First-principles data

formula	symmetry	functional	remark	E_f [eV per atom]
Ti3Cu2Al	P4/mmm	PET-OMat-S (machine-learned potential)	-	-0.18
Rb2Sc2Bi2S	I4/mmm	PET-OMat-S (machine-learned potential)	doubtful: it includes the strain energy of another functional's geometry	-0.93
ZnPbSSe	R3m	PET-OMAD-S (machine-learned potential)	-	-0.48
YCuAlGa	Cmc21	SCAN	doubtful: it includes the strain energy of another functional's geometry	-0.57
Ga2Al4P3Sb3	Pmm2	PET-MAD-S 1.6 (machine-learned potential)	-	-0.38
Ta2W3Ge	Cmmm	PET-OMAD-S (machine-learned potential)	-	0.07
Sc3CAs	Cmcm	r2SCAN+SOC	-	-1.06
Ga3Al5N7P	P3m1	HSE06	doubtful: it includes the strain energy of another functional's geometry	-0.97
Mg3Hg3Se4Te2	P3m1	r2SCAN	-	-0.75
Cd2Al3	P-3m1	rMS-RPBEl	-	0.29
NbAu2Co	P4/mmm	PBEsol	-	0.18
Sr4Al2Ge2BiAs	Pm	r2SCAN	doubtful: it includes the strain energy of another functional's geometry	-0.69